NO adsorbed on Ir(111) precovered with 2.5 Me-amd per nm², 1.61 nm² cell, Me-amd: N,N'-dimethylacetamidinate / optB88-vdW//rev-vdW-DF2 (remark: the same calculation in rev-vdW-DF2 missed its lab check on clean surfaces; the clean surface's cell may differ in width) / change in adsorption energy relative to the clean surface (positive = weaker binding) -0.28 eV
LiF(100), reaction Li(en)* + F* → Li vacancy + LiF(en)(g) (en = ethylenediamine) at a top Li atom (originally bonded to 5 F), 1.18 nm² cell / r2SCAN+rVV10 (remark: not checked against measurements) / energy change on desorption of the etch product 3.53 eV
SiF$_{2}$N(CH$_{3}$)$_{2}$* → SiFN(CH$_{3}$)$_{2}$* + F* step on ZrSi$_{2}$(021) with Si termination and axes c < a < b / harmonic transition-state theory on r2SCAN+rVV10//rev-vdW-DF2 (remark: the same calculation in rev-vdW-DF2 missed its lab check on barriers) / lg(k$_{fwd}$/s⁻¹) at 200 °C -1.5 / lg(k$_{fwd}$/s⁻¹) at 300 °C 0.9 / lg(k$_{fwd}$/s⁻¹) at 400 °C 2.6 / log10 of the backward rate constant in site⁻¹ s⁻¹ at 300 °C and unit coverages 1.8
interstitial Au in amorphous HfO$_{2}$, charge 0, mean over cells' lowest sites / r2SCAN (remark: not checked against measurements; a learned potential made the glass) / solution energy referenced to bulk Au 2.84 eV / E$_{sol}$ vs. isolated Au atom -0.59 eV
N vacancy plus H close to the interface between Al$_{2}$SiO$_{5}$ and the (0001) face of GaN, 1.5 Å into the GaN from interface 1, the Ga face, (0001), of GaN against Al2SiO5 / HISS (remark: one site in one model; the defect moves or rebonds away from this site; includes a wider rearrangement of the stack; the passivant doesn't stay bonded at the defect; its depth differs with its charge; not checked against measurements) / final-minus-initial energy of the passivation reaction, exchanging atoms with molecular H$_{2}$, at E$_{F}$ = E$_{v}$ + E$_{g}$/2 of GaN 0.47 eV
bare (010) β-Ga$_{2}$O$_{3}$, Cl atom (in Cl2HSi; bonded to Si, and to Ga of the surface) of reacted SiHCl3 (split into Cl2HSi (on Ga and O) and Cl (on Ga)), coverage 0.73 per nm² / r2SCAN on r2SCAN+rVV10 geometries (remark: the surface is metastable, as it has a lower form; other products may be lower) / Bader effective charge of chlorine in the ground state -0.72 e / Q$_{Bader}$ of Cl (final state, incl. core-hole charge) 0.00 e / ΔN$_{Bader}$ of the adsorbate (core-hole state minus ground state, overestimates charge transfer) 0.19
MgO (magnesium oxide), H interstitial defect next to Ga on the Mg site, charge -2, atom: O with 5 Mg at 1.90 to 2.24 Å and 1 Ga at 2.32 Å, 2.1 Å from the defect / PBEsol ΔSCF on r2SCAN geometries (remark: such values missed their lab check) / O 1s core-level binding energy shift from the defect-free crystal -1.94 eV
gas-phase dissociation YH(tBu)2⁻ (rearranged) → Y(tBu)2 + H⁻ / ωB97M-V//ωB97X-D3(BJ) (remark: not checked against measurements) / dissociation energy D_0 2.91 eV
clean p(2×2)-reconstructed Si(100) surface with asymmetric dimers, band of the Hf-N stretch of N bonded to two C and Hf (mixed with the rock of CH3 bonded to N; symmetric N-C stretch of CH3 bonded to N; the higher in wavenumber of 2 such; one mode per cell) at the reacting site after the step HfCp(NMe2)3 → Hf(C5H5)(NMe2)2* + NMe2*, 1.2 nm² cell / r2SCAN+rVV10 (remark: not checked against measurements; the product may have lower forms) / infrared intensity I$_{⊥}$ (per cell, field perpendicular to the surface plane) 2.6 km/mol
Ge-N bond-breaking reaction in wet etching of an oxidized germanium nitride surface (modeled as the cluster GeF$_{3}$-NHGe(OH)$_{3}$) by aqueous HF, 3 further explicit waters, etchant at 1 mol/L, associative path / ωB97M-V/SMD//B3LYP-D4 (remark: this method missed its lab check) / ΔG‡ component at 25 °C from the electronic energy in vacuum 5.8 kJ/mol / continuum solvation contribution to the Gibbs energy of activation at 25 °C 59.5 kJ/mol / ΔZPE term of the free-energy barrier ΔG‡ at 25 °C -7.8 kJ/mol / thermal enthalpy term in the activation free energy at 25 °C -0.6 kJ/mol / entropic barrier −TΔS‡ at 25 °C 0.0 kJ/mol
clean m-HfO$_{2}$(001), surface O atom (bonded to 2 Hf, and to C of the adsorbate; 0.1 Å above the adsorbate-free surface's top heavy atom; O-Hf 2.41 to 2.43 Å, O-adsorbate C 1.24 Å) beside reacted hexafluorobutadiene (split into C4F4 (on Hf and O) and 2 × F (on Hf)), coverage 0.95 per nm² / r2SCAN on r2SCAN+rVV10 geometries (remark: the surface is metastable, as it has a lower form; other products may be lower) / Bader effective charge of oxygen in the ground state -1.25 e
a C dangling bond (backed by three Si) near the interface of SiO2 on the polar faces of 4H-SiC, 0.8 Å into the 4H-SiC from interface 2, the C face, (000-1), of 4H-SiC against SiO2, total charge 0, reaction: C• + NH3 → C-NH2 + H / r2SCAN (remark: one path at one site in one model; not checked against measurements) / energy of the initial state with respect to the neutral dangling bond plus free NH$_{3}$ 0.84 eV / E$_{TS}$ − E(DB⁰) − E(NH$_{3}$, gas) 2.71 eV / FS energy referenced to the separated reactants, neutral dangling bond and gas-phase NH$_{3}$ 2.01 eV
a-InGaZnO (In:Ga:Zn = 10:1:1), O atom (bonded to 3 In; 2.20 Å from the defect) at an O vacancy (charge +2; the missing O was bonded to 3 In and 1 Zn; nearest metals In at 2.0 Å, Zn at 2.2 Å, In at 2.2 Å, In at 2.9 Å and Zn at 3.1 Å) / r2SCAN (remark: such values missed their lab check; a learned potential made the glass; includes a lasting rearrangement of the glass) / electric quadrupole coupling constant C_Q of the O-17 nucleus 5.56 MHz / asymmetry parameter η of the electric field gradient tensor 0.42
gas-phase reaction Hf(CH3O)(MeCp)2(CH3) + HOSiH2OSiH2OH → Hf(OSiH2OSiH2OH)(CH3O)(MeCp)2 + CH4, path: direct proton transfer from the second OH; second reactant: a molecular model of a pair of neighbouring silanols; surface modeled: silica / transition-state theory with Eckart tunneling on ωB97M-V//ωB97X-D3(BJ) (remark: not checked against measurements; overstated, as the saddle lies below the reactants) / log10 of the bimolecular rate constant in cm³/(molecule·s) at 100 °C (high-pressure limit) -19.1 / log10 of the bimolecular rate constant in cm³/(molecule·s) at 200 °C (high-pressure limit) -19.0 / log10 of the bimolecular rate constant in cm³/(molecule·s) at 300 °C (high-pressure limit) -18.8 / log10 of the bimolecular rate constant in cm³/(molecule·s) at 400 °C (high-pressure limit) -18.7
HfZrO4 (Pc), Rh on Hf's site, net spin 0 μB at charge -3 and 1 μB at charge -4, in a metastable form at charge -3 / r2SCAN (remark: it has rearranged away from the named sites; one charge is never the lowest (negative U); this method missed its lab check) / charge-state transition level (-4/-3) referenced to the VBM 3.81 eV / charge-state transition level (-4/-3) under the CBM 0.65 eV
α-quartz germanium dioxide (P3$_{1}$21), H interstitial defect next to N on the O site, charge 0, C1 symmetry, atom: the defect's H, with 1 N as neighbours / r2SCAN / H···O distance to the nearest acceptor that the N–H bond points toward 2.24 Å / donor–acceptor distance d(N···O) for the closest acceptor faced by N–H 3.26 Å / ∠N–H···O (nearest acceptor faced by N–H) 171 deg
amorphous Al2O3 on amorphous SiO2, O atom (bonded to 2 Si at 1.69 to 1.73 Å and 1 Al at 1.92 Å; 5.0 Å from the defect's centre; 2.6 Å into the amorphous SiO2 from the interface) at an O vacancy (charge +2; 0.5 Å into the amorphous Al2O3 from the interface) in a stack / HSE06 (remark: one small model of the interface; includes a wider rearrangement of the stack) / q$_{IAO}$(O) in the ground state -0.86 e
Ga$_{2}$S$_{2}$Se monolayer, α-In$_{2}$Se$_{3}$ structure, sulfur-gallium-selenium-gallium-sulfur from the bottom, in a form that is polar, but stacked as AbBaC, on its own relaxed lattice / LDA (remark: not checked against measurements; the gap closes away from the polar form, so it's sensitive to the k-mesh) / ΔE$_{tot}$ w.r.t. the polar polymorph 3.90 meV per 5-atom cell
solution-phase equilibrium [Mn(C$_{2}$H$_{5}$O$_{7}$P$_{2}$)(H$_{2}$O)$_{4}$]⁻ ⇄ [Mn(C$_{2}$H$_{4}$O$_{7}$P$_{2}$)(H$_{2}$O)$_{4}$]²⁻ + H⁺ (solvent: water), ligand, in any protonation state: 1-hydroxyethane-1,1-diphosphonate / LC-ωPBE-D3(BJ)/SMD//B3LYP-D4 with no outer waters and a literature proton hydration energy (remark: the same calculation in ωB97M-V/SMD missed its lab check; the method's mean absolute error on like measurements is 4.1 log units) / acid ionization constant (pK_a) at 25 °C 10.8
perovskite SrZrO3 with 2 Na for Sr and 1 O vacancy in 8 formula units, lowest arrangement found, stress-free, space group Pm, pseudocubic axes a ≤ b ≤ c / LDA (remark: the same calculation in PBEsol on the r2SCAN+rVV10 structure missed its lab check) / ε$_{∞}$,aa 4.54 / ε^∞_bb 4.54 / cc component of the high-frequency dielectric tensor ε$_{∞}$ 4.44
regular Si-Si bond with added H and Cl near the interface of Si4O5N2 on Si(001), 1.0 Å into the Si from interface 1 / HSE06 (remark: one site in one model; the defect moves or rebonds away from this site) / total spin magnetisation in charge state -2 0.00 μB
m-zirconia, Fe interstitial defect, charge +3, 3 unpaired electrons, no free-carrier scattering, 1e20 defects/cm³, axes a < b < c / HSE06 (partly with r2SCAN force constants) + T-matrix and Boltzmann transport (remark: the same calculation in r2SCAN missed its lab check on dopants that give free carriers; the defect's scattering is probably a little low; leaves out scattering by the defect's spin or reorientation; the host's anharmonic force constants fit less well than usual) / lattice contribution to the thermal conductivity parallel to a at room temperature 8.91 W/m-K / lattice thermal conductivity along the b axis at room temperature 9.49 W/m-K / κ$_{lat}$ normal to the ab plane at room temperature 7.82 W/m-K
α-cristobalite SiO2(101) with 4.9 single silanols per nm², etch step (*CH2)(*O)2SiF + HF(g) + NH3(g) → (*O)2SiF2 + *CH3 + NH3(g) (HF breaking the Si-C back bond, with NH3 as the proton's relay; CH2 in place of one of the site's O neighbours), 1.63 nm² cell / ωB97M-V//r2SCAN+rVV10 with a CCSD(T) cluster correction (remark: r2SCAN+rVV10 missed its lab check on barriers) / activation barrier relative to the adsorbed state 2.33 eV / saddle-point energy relative to the separated reactants 1.00 eV / transition-state energy relative to the adsorbed products 2.09 eV
Bi at the Σ13 (431)[-111] symmetric tilt grain boundary in bcc Mo, substituting for Mo 3.5 Å from the boundary plane, one solute atom per 1.01 nm² / r2SCAN (remark: this method missed its lab check) / E$_{seg}$ relative to a substitutional site in bulk Mo (negative if bound) -0.13 eV